When a polar o-phase (Pca21) Hf0.5Zr0.5O2 (101) film with 8 layers of metal ions and vacuum on both sides (polarization along c, alternating Hf and Zr planes, 1 O per 37 Å² cell on each surface replaced by 2 F each) is calculated with r²SCAN+rVV10 (remark: not checked against measurements; it may have no barrier to the lower form; only metastable), the relaxation of the metal-layer spacing d_1,2 compared with the bulk crystal (first layer on the positive side of the polarization) is -15.8 %, the relaxation of the metal-layer spacing d_2,3 compared with the bulk crystal (first layer on the positive side of the polarization) is 6.1 %, the relaxation of the metal-layer spacing d_3,4 compared with the bulk crystal (first layer on the positive side of the polarization) is -1.4 %, the relaxation of the metal-layer spacing d_4,5 compared with the bulk crystal (first layer on the positive side of the polarization) is 2.3 %, the relaxation of the metal-layer spacing d_5,6 compared with the bulk crystal (first layer on the positive side of the polarization) is 0.0 % and the relaxation of the metal-layer spacing d_6,7 compared with the bulk crystal (first layer on the positive side of the polarization) is 5.8 %. When a polar o-phase (Pca21) HfO2 (111) film with 5 layers of metal ions and vacuum on both sides (polar axis [001], H2O-covered surfaces (2 H2O/45 Å² each)) is calculated with r²SCAN+rVV10 (remark: not checked against measurements), the relaxation of the metal-layer spacing d_1,2 compared with the bulk crystal (first layer on the positive side of the polarization) is 2.2 %, the relaxation of the metal-layer spacing d_2,3 compared with the bulk crystal (first layer on the positive side of the polarization) is 1.0 %, the relaxation of the metal-layer spacing d_3,4 compared with the bulk crystal (first layer on the positive side of the polarization) is 0.9 % and the relaxation of the metal-layer spacing d_4,5 compared with the bulk crystal (first layer on the positive side of the polarization) is 0.9 %. We ran r²SCAN+rVV10 on a free-standing (-111) film of 5 cation layers cut from monoclinic (P21/c) ZrO2 (1×2 cell, bare) (remark: this method missed its lab check) and found that its cation interlayer relaxation Δd_1,2 vs. bulk (counted from the surface inward, top and bottom averaged) is 0.5 % and its cation interlayer relaxation Δd_2,3 vs. bulk (counted from the surface inward, top and bottom averaged) is 0.2 %.